First-principles data

formula	space group	system	functional	result
Y$_{3}$Te$_{2}$Se$_{2}$	C2/m	-	r²SCAN+rVV10	ω$_{p}$ (E ∥ a) 2.66 eV; unscreened plasma frequency along b 3.71 eV; plasma frequency along the c axis 2.80 eV; largest principal value of the plasma frequency tensor 3.71 eV
MgAlVO$_{4}$	Imma	-	r²SCAN+U	shear elastic modulus 84 GPa; Young's modulus (Y) 218 GPa
Na$_{2}$SnGeBr$_{6}$	R3	(11$\bar{2}$0) facet	r²SCAN+rVV10	surface energy 0.20 J m-2
Ag$_{3}$Ru$_{4}$Te$_{9}$Br	P2$_{1}$	-	r²SCAN+rVV10	ΔE$_{f}$ -0.30 eV/atom
SmPd5Ag4	Cmmm	-	r2SCAN meta-GGA	minimum over directions of the r2SCAN phonon-limited resistivity ρ at 300 K 4.73 μΩ·cm; r2SCAN electrical resistivity anisotropy ratio (max/min) 1.83; r2SCAN electron-phonon resistivity at 77 K in the Ziman approximation 1.15 μΩ·cm; phonon-limited (1/ρ)(dρ/dT) at T = 300 K from r2SCAN 0.350 % per K; Drude relaxation time at 300 K (r2SCAN) 44.9 fs; ħω_p (r²SCAN) 4.21 eV
Ti$_{2}$NbO$_{6}$	I4$_{1}$/amd	-	r2SCAN meta-GGA	mass density 4.37 g/cm3; energy above the convex hull of competing phases 19 meV per atom; atomization energy per atom 6.78 eV/atom; electronic density of states at the Fermi level N(E$_{F}$) 0.29 per eV per atom
vanadia (V$_{2}$O$_{5}$)	Ama2	(1 1 1) facet	r2SCAN meta-GGA	surface energy 0.24 J m-2
Co$_{5}$Ga$_{8}$	P4/mmm	wavelength: 555, thickness: 10	r²SCAN, from the optical spectrum	Drude plasma frequency 2.23 eV
Fe5AlS8	F-43m	-	DFT (PBEsol)	compression modulus 148 GPa
beta-K2SO4-type dibarium silicate	-	temperature: 300	Boltzmann equation in PET-MAD, on a structure that the potential relaxed and DFT didn't	MLIP-BTE fraction of phonon thermal conductivity arising from intermode tunneling at 300 K 36.58 %; relative contribution of four-phonon processes to the scattering of heat-carrying modes at 300 K, from the Boltzmann transport equation with a machine-learned potential 18.6 %; Λ at κ$_{cum}$/κ$_{L}$ = 0.5 (MLP-based phonon BTE, 300 K) 1.9 nm; lattice contribution to the a-axis thermal conductivity at 300 K (MLFF + BTE) 1.11 W/m-K; lattice thermal conductivity along the b axis at 300 K from the Boltzmann transport equation with a machine-learning potential 1.01 W/m-K; κ$_{L}$,c(300 K) from MLIP + phonon BTE 0.72 W/m-K
MgNbB$_{4}$	Pmma	(1 1 2) facet	r2SCAN meta-GGA	surface energy 2.45 J m-2
ErHS	P$\bar{6}$m2	-	r2SCAN meta-GGA	average volume per atom 14.5 Å^3/atom